DFT results

We ran GGA-PBEsol on the Co-Pd-Al compound CoPd2Al3 (P4/mmm) and found that its net magnetization is 0.06 Bohr magnetons per atom.
We ran HSE on O substituting for F (site 2 of 5) in K2HTiF7 (P21/m) (1 in 28) and found that its lattice parameter a is 6.168 Å, its b-axis lattice constant is 6.030 Å, its unit-cell parameter c is 9.261 Å, its mean dopant–nearest-neighbour distance is 1.492 Å and its per-atom volume change ΔV/V0 is 0.377 %.
When Sb substituting for In in zinc-blende InAs (F-43m) (1 in 16) is calculated with GGA-PBEsol (remark: doubtful), the substitution energy is 1.64 eV.
We ran rVV10 on a substitutional Al impurity at the Nb site in hafnium niobium telluride HfNbTe4 (P-3m1) (1-in-4 replacement) and found that its substitution energy is 0.45 eV.
When a two-dimensional (2D) nanosheet of Ni2NbTe2Se (P2_1/m) (1-layer) is calculated with r2SCAN+rVV10, the average DOS within approximately ±0.2 eV of the Fermi level is 0.414 states/eV per atom.
We ran PBEsol+SOC on a substitutional F impurity at the O site (5-fold site) in rubidium lithium chromium oxide RbLiCrO4 (P31c) (doped with 12.5% fluorine) and found that its total spin magnetic moment of the cell is 0.999 Bohr magnetons, its highest spin magnetic moment among all atomic sites is 0.846 Bohr magnetons and its largest orbital moment magnitude on any atom is 0.085 Bohr magnetons.
We ran GGA-PBEsol on Mg4Pd3 (R-3) (remark: doubtful) and found that its average DOS within approximately ±0.4 eV of the Fermi level is 0.388 states/eV per atom.
When the (010) surface of AuAg5Zn6 (Cmmm) (19.7 Å film) is calculated with LDA (remark: doubtful: it includes the strain energy of another functional's geometry), the surface energy is 1.53 J/m2.
We ran SevenNet-0 (machine-learned potential) on the In4PAs3(010) surface (Cm) (8.5 Å thin film) and found that its surface energy is 0.42 J/m2.
We ran HSE on a substitutional Mn impurity at the Co site (site 1 of 3) in hafnium cobalt boride Hf2Co5B4 (Fmmm) (1-in-15 replacement) and found that its substitution energy is 1.67 eV.
When the (10-10) surface of calcium palladium gallium germanide Ca3PdGa3Ge2 (P-62m) (6.0 Å thin film) is calculated with r²SCAN, the average DOS within approximately ±0.2 eV of the Fermi level is 0.811 states/eV per atom.
When neutral Sc on the Y site in yttrium scandium aluminum nitride YSc2Al3N6 (P-3m1) (48-atom simulation cell) is calculated with r²SCAN, the mean outward NN displacement Δr around the defect is -0.065 Å and the maximum host-atom displacement is 0.066 Å.